When the decomposition of surface-bound CH₃C(O)CHCHCHCH to surface-bound CH₃C(O)CHCHCHC and hydrogen adatom on Ru(0001) is calculated with rev-vdW-DF2 (remark: this method missed its lab check), the transition-state energy relative to the adsorbed reactant is 0.25 eV.

When the reaction CH2NCH* → CH2NC* + H* on N-terminated ε-TaN(10-11) is calculated with optB88-vdW//rev-vdW-DF2 (remark: the same calculation in rev-vdW-DF2 missed its lab check; the barrier may be too low, as DFT didn't follow the whole path), the transition-state energy relative to the adsorbed reactant is 1.21 eV.

We ran RPBE//rev-vdW-DF2 on SiH₂F₂(ads) → SiHF₂(ads) + H(ads) on Si-terminated RhSi(011) (MnP type, axes b < a < c) (remark: the barrier may be too low, as DFT didn't follow the whole path) and found that its transition-state energy relative to the adsorbed reactant is 0.03 eV and its transition-state energy referenced to the vapour-phase reactant is 0.09 eV.

We ran RPBE//rev-vdW-DF2 on the decomposition of surface-bound CH₂OH to surface-bound HCHO and hydrogen adatom on Pt(111) and found that its transition-state energy relative to the adsorbed reactant is 0.97 eV.

When the reaction Mo(N(CH3)2)N* → MoN* + N(CH3)2* on Mo/N-terminated β-Mo2N(001) is calculated with rev-vdW-DF2 (remark: this method missed its lab check), the transition-state energy relative to the adsorbed reactant is 1.20 eV.

When the reaction Al(CH3)2(Cp)* → Al(CH3)2* + (Cp)* on Al/Rh-terminated RhAl(110) is calculated with r²SCAN+rVV10//rev-vdW-DF2 (remark: the same calculation in rev-vdW-DF2 missed its lab check; only an estimate, as no saddle converged), the transition-state energy relative to the adsorbed reactant is 0.44 eV and the transition-state energy referenced to the vapour-phase reactant is -2.39 eV.

We ran RPBE//rev-vdW-DF2 on the splitting of surface-bound N₂H₄ into 2 surface-bound NH₂ fragments on molybdenum(110) with a pre-existing oxygen coverage of 8.0 atoms per nm² (simulation cell of 1.12 nm² in the surface plane) and found that its transition-state energy relative to the adsorbed reactant is 0.58 eV, its reverse activation barrier from the separately adsorbed products is 2.59 eV and its change in transition-state energy from the clean surface, with both energies relative to the gas is 0.44 eV.

When the reaction cyclo[CH2CH2CH2CHCH2CH2CHCH]* → cod* + H* on Al/Ir-terminated IrAl(110) (cod: 1,5-cyclooctadiene) is calculated with r²SCAN+rVV10//rev-vdW-DF2 (remark: the same calculation in rev-vdW-DF2 missed its lab check; the barrier may be too low, as DFT didn't follow the whole path), the transition-state energy relative to the adsorbed reactant is 0.52 eV.

When the ligand-loss step on N/Ti-terminated TiN(100) (Ti(N(CH₃)₂)Cl₂* → TiCl₂* + N(CH₃)₂*) is calculated with RPBE//rev-vdW-DF2, the transition-state energy relative to the adsorbed reactant is 1.58 eV.

We ran rev-vdW-DF2 on the reaction SiH2F* → SiHF* + H* on Si-terminated C49-TiSi2(021) (axes a < c < b) (remark: this method missed its lab check; the surface itself rearranges) and found that its transition-state energy relative to the adsorbed reactant is 0.42 eV.

We ran RPBE//rev-vdW-DF2 on the decomposition of SiH₃SiH* to SiH₃* + SiH* on the Si-terminated (10-11) facet of hexagonal-phase MoSi₂ (remark: the surface itself rearranges; an earlier saddle may be higher) and found that its transition-state energy relative to the adsorbed reactant is 0.38 eV.

We ran optB88-vdW//rev-vdW-DF2 on the CHCCCHCHC* fragmentation step giving CCHCHC* + CHC* on an Ir(211) slab (remark: the same calculation in rev-vdW-DF2 missed its lab check) and found that its transition-state energy relative to the adsorbed reactant is 1.15 eV.